Simulation summary

* monoclinic Ba$_2$Zr$_3$S$_8$ (C2/m), neutral sulfur vacancy, S-rich conditions: r2SCAN+rVV10 formation enthalpy 2.8 eV
* tetragonal Ag$_2$HgGeTe$_4$ (I$\bar{4}$2m), neutral silver vacancy, Ag-rich conditions: r2SCAN+rVV10 formation enthalpy 0.3 eV
* tetragonal SrPd$_4$Sb$_2$ (P4$_2$/mnm), neutral antimony vacancy, Sb-rich conditions: r2SCAN formation enthalpy 2.1 eV
* InSb2Te4 (R-3m), neutral In vacancy, In-rich: r2SCAN+rVV10 formation enthalpy 0.3 eV
* cubic K$_3$BiTe$_3$ (P2$_1$3), neutral tellurium vacancy, Te-rich conditions: r2SCAN formation enthalpy 1.9 eV
* tetragonal Fe$_4$Ni$_5$ (I4/mmm), neutral iron vacancy, Fe-rich conditions: r2SCAN formation enthalpy 1.5 eV
* Fe3C-type Pd$_3$Si, neutral palladium vacancy, Pd-rich conditions: r2SCAN formation enthalpy 1.5 eV
* cubic Ag$_4$Sn$_3$Se$_8$ (P4$_1$32), neutral silver vacancy, Ag-rich conditions: r2SCAN+rVV10 formation enthalpy 0.1 eV
* Mn$_2$SiS$_4$ olivine, neutral silicon vacancy, Si-rich conditions: r2SCAN formation enthalpy 4.4 eV
* Sc3N2 (R-3m), neutral N vacancy, N-rich: r2SCAN formation enthalpy 4.8 eV
* CuGaTeS (Cc), neutral S vacancy, S-rich: r2SCAN formation enthalpy 2.9 eV
* wurtz-stannite Ag$_2$HgGeS$_4$, neutral sulfur vacancy, S-rich conditions: HSE06 formation enthalpy 1.6 eV
* rhombohedral SrGe(BO$_3$)$_2$ (R$\bar{3}$), neutral oxygen vacancy, O-rich conditions: r2SCAN formation enthalpy 5.7 eV
* orthorhombic La$_4$SiO$_2$ (Cmcm), neutral oxygen vacancy, O-rich conditions: r2SCAN formation enthalpy 6.2 eV
* tetragonal CuCd$_2$GaSe$_4$ (I$\bar{4}$2m), neutral copper vacancy, Cu-rich conditions: r2SCAN formation enthalpy 0.5 eV
* rhombohedral CuSbS$_3$ (R$\bar{3}$), neutral sulfur vacancy, S-rich conditions: HSE06+D3 formation enthalpy 1.9 eV
* orthorhombic BaMn$_2$O$_3$ (Immm), neutral oxygen vacancy, O-rich conditions: r2SCAN formation enthalpy 5.0 eV
* orthorhombic CsYZnTe$_3$ (Cmcm), neutral zinc vacancy, Zn-rich conditions: r2SCAN formation enthalpy 2.4 eV
* rhombohedral ZnAlAsSe (R3m), neutral selenium vacancy, Se-rich conditions: r2SCANh formation enthalpy 4.3 eV
* monoclinic TlIn$_5$S$_6$ (P2$_1$/m), neutral indium vacancy, In-rich conditions: r2SCAN formation enthalpy 2.5 eV
* triclinic CdIn$_3$AsTe$_4$ (P1), neutral cadmium vacancy, Cd-rich conditions: r2SCAN+rVV10 formation enthalpy 2.6 eV
* orthorhombic Ge$_4$TeSe$_3$ (Pmn2$_1$), neutral germanium vacancy, Ge-rich conditions: r2SCAN+rVV10 formation enthalpy 0.0 eV
* orthorhombic CuGeAsSe (Pmn2$_1$), neutral copper vacancy, Cu-rich conditions: r2SCAN formation enthalpy 0.3 eV
* CuPdS2 (C2/m), neutral Cu vacancy, Cu-rich: r2SCAN formation enthalpy 0.2 eV
* cubic ZnBe$_3$Te$_4$ (P$\bar{4}$3m), neutral tellurium vacancy, Te-rich conditions: r2SCAN+rVV10 formation enthalpy 3.9 eV
* tetragonal La$_3$Rh$_2$B$_2$N$_3$ (I4/mmm), neutral nitrogen vacancy, N-rich conditions: r2SCAN formation enthalpy 3.1 eV
* monoclinic IrS$_4$ (P2$_1$/c), neutral sulfur vacancy, S-rich conditions: r2SCAN+rVV10 formation enthalpy 1.3 eV
* monoclinic TlAcO$_3$ (P2$_1$/m), neutral oxygen vacancy, O-rich conditions: r2SCAN formation enthalpy 1.8 eV
* Rh (Fm-3m), neutral Rh vacancy, Rh-rich: r2SCAN+rVV10 formation enthalpy 2.0 eV; vs observed: Rh (Fm-3m): vacancy formation energy = 1.71 eV
* BaGe4O9 (P321), neutral O vacancy, O-rich: HSE06 formation enthalpy 3.5 eV
* orthorhombic La$_2$ZnO$_4$ (Pnma), neutral oxygen vacancy, O-rich conditions: r2SCAN formation enthalpy 4.5 eV
* orthorhombic Ti$_3$CN$_2$ (Immm), neutral nitrogen vacancy, N-rich conditions: r2SCAN formation enthalpy 2.9 eV